Calculated properties

When the gas-phase reaction Hf(CH3)2Cp2 + cyclo[NHSiH2NHSiH2] → Hf(cyclo[NSiH2NHSiH2])(CH3)2Cp + CpH (second reactant: a molecular model of a silazane ring of two Si; surface modeled: silicon nitride) is calculated with ωB97M-V//ωB97X-D3(BJ) (remark: not checked against measurements; a structure keeps a stray imaginary mode), the enthalpy change from reactants to products at 298 K is 59.9 kJ/mol, the reaction Gibbs free energy (T = 100 °C, p = 1 bar) is 44.7 kJ/mol, the reaction Gibbs free energy (T = 200 °C, p = 1 bar) is 41.8 kJ/mol, the reaction Gibbs free energy (T = 300 °C, p = 1 bar) is 39.2 kJ/mol and the reaction Gibbs free energy (T = 400 °C, p = 1 bar) is 36.7 kJ/mol.

We ran PBEsol on the band of the N-H stretch of hydrogen-bonded NH2 bonded to Ga (3 modes per cell) on GaN(0001) with 0.75 ML NH$_2$ and 0.25 ML NH$_3$ on the top-layer Ga atoms (cell area 1.0 nm²) (remark: not checked against measurements; the slab has an unscreened polarization field) and found that its surface-normal component of the infrared intensity per cell is 0.0 km/mol.

When the reaction O-H* + SiCl4 → O-SiCl3* + HCl (first ligand exchange) on hydroxylated anatase TiO2(001), with 4.7 terminal OH per nm² (1.28 nm² cell) is calculated with ωB97M-V//r2SCAN+rVV10 (remark: not checked against measurements), the ΔE$_{rxn}$ from the separated reactants to the separated products is -0.55 eV, the E(adsorbed products) − E(separated reactants), before desorption is -0.85 eV and the desorption energy E$_{des}$ (gaseous product) is 0.30 eV.

We ran LAK on r2SCAN geometries on a Zn atom (bonded to 4 O; 2.43 Å from the defect) at interstitial H (charge -1; as a hydroxyl; nearest metals Zn at 2.2 Å, Zn at 2.4 Å, In at 2.6 Å, In at 2.6 Å and In at 2.7 Å) in amorphous oxide of In and Zn in the atomic ratio 1:1 (remark: such values missed their lab check; a learned potential made the glass; metals trap two of the electrons, and in HSE06 such forms are almost never as stable as charge +1; includes a lasting rearrangement of the glass) and found that its QCC C_Q for Zn-67 is -17.8 MHz.

When O at an interstitial site in amorphous In-Ga-Zn oxide (In:Ga:Zn = 1:3:2 at. ratio) (at a site where it rests at charge 0 as a peroxide ion, with O bonded to Zn at 2.06 Å, In at 2.16 Å, Zn at 2.17 Å, and O bonded to Zn at 1.94 Å, Zn at 1.99 Å) is calculated with HSE06 (relaxed in HSE06) (remark: a learned potential made the glass; not checked against measurements, and a related check on crystals missed; one site in one model), the trap depth E$_c$ − E$_t$ (1-/0) is 1.17 eV, the trap depth E$_c$ − E$_t$ (2-/1-) is 1.46 eV, the trap level E$_t$ − E$_v$ (2-/0) is 1.52 eV, the trap level E$_t$ − E$_v$ (1-/0) is 1.66 eV and the trap level E$_t$ − E$_v$ (2-/1-) is 1.38 eV.

When yttrium-doped wurtzite AlN (33.3% of cation sites) ((0001) monodomain film, in-plane biaxial strain +1%, a single quasi-random Al$_{32}$Y$_{16}$N$_{48}$ configuration) is calculated with LDA (remark: the same calculation in r2SCAN+rVV10 missed its lab check), the effective d$_{33}$ of a film clamped by its substrate, along the film normal is 11.92 pm/V.

When a free pair of neutral boron atoms (pair potential normalized to the Coulomb repulsion of the bare nuclei, lowest electronic state obtained) is calculated with scalar-relativistic r2SCAN (remark: not checked against measurements), the ratio of the interatomic potential to the unscreened nuclear Coulomb repulsion at 1.2 Å is -0.00267 and the ratio of the interatomic potential to the unscreened nuclear Coulomb repulsion at 1.3 Å is -0.00915.

When the band of the rock of CH3 bonded to Si (mixed with the antisymmetric Si-C stretch of CH3 bonded to Si; motion of the slab's own bonds; the 3rd highest in wavenumber of 3 such; 3 modes per cell) at the reacting site after the step O-H* + SiMe3Cl → O-SiMe3* + HCl on amorphous SiO$_2$ with 4.1 OH/nm² (cell area 1.5 nm²) is calculated with PBEsol (remark: not checked against measurements; one small patch, and a learned potential made the glass; the product may have lower forms; less sure, as it couples to atoms that were held; rough, from few k-points), the in-plane infrared intensity I$_x$ + I$_y$ per cell is 190 km/mol.

When Mo replacing C in 3C-silicon carbide [F$\bar{4}$3m] is calculated with DD-RSH-CAM, the d$_{min}$(Mo–Si), q = +2 is 2.25 angstrom, the off-center displacement of Mo (charge state +2) is 0.95 angstrom, the d$_{min}$(Mo–Si), q = +1 is 2.22 angstrom, the off-center displacement of Mo (charge state +1) is 1.01 angstrom, the d$_{min}$(Mo–Si), q = 0 is 2.22 angstrom and the off-center displacement of Mo (charge state 0) is 1.05 angstrom.

We ran HSE06 on r2SCAN geometries on an O atom (bonded to 3 Ga; 3.19 Å from the defect) at an O vacancy holding one H (charge -1; as H on metal; the missing O was bonded to 2 In and 2 Ga; nearest metals Ga at 1.9 Å, Ga at 2.4 Å, In at 2.5 Å, In at 2.6 Å and In at 2.7 Å) in amorphous oxide of In and Ga in the atomic ratio 1:2 (remark: such values missed their lab check; a learned potential made the glass; metals trap two of the electrons, and in HSE06 such forms are almost never as stable as charge +1; the sign means little, as η is near 1) and found that its ¹⁷O NMR quadrupolar coupling parameter C_Q is -4.88 MHz.

When Ti(CH$_3$) adsorbed on an aluminum-terminated γ-TiAl(110) slab is calculated with rev-vdW-DF2 (remark: this method missed its lab check), the reaction energy of formation from solid titanium, gaseous CH$_4$ and gaseous H$_2$ is 0.45 eV.

When interstitial O in MgO [Fm-3m] (charge +1, spin 1/2, about C2h symmetry, nucleus: Mg with 6 O at 1.97 to 2.12 Å, 2.12 Å from the atom with the most spin, mean of 2 alike) is calculated with DD-PBE0 on HSE06 geometries, the ²⁵Mg nuclear quadrupole coupling constant is 2.77 MHz and the spin density integrated over the atom's Voronoi cell is 0.001 electrons.